Compound & System & Functional & Remark & Relative energy (on-surface nitrogen taken as zero) [eV] \\
\hline
subsurface nitrogen occupying an interstitial position in Ru(10$\bar{1}$0) & least strongly bound atom of the N adlayer (10.1 nm⁻², 7 per cell), lowest-energy site at a depth of up to 2.15 Å, other adatoms remaining on the surface & BEEF-vdW on rescaled rev-vdW-DF2 geometries & the same calculation in rev-vdW-DF2 missed its lab check on pure metals; metastable, as a structure with another adatom moved lies lower; reference state: metastable, as a structure with two adatoms bonded lies lower & 0.52 \\
subsurface N interstitial in RuAl(110) (Al/Ru termination) & weakest-bound N at 5.3 atoms/nm² (4/cell), most stable site at 2.15–4.3 Å depth, others still adsorbed & RPBE on rescaled rev-vdW-DF2 geometries & the same calculation in rev-vdW-DF2 missed its lab check on pure metals & 1.13 \\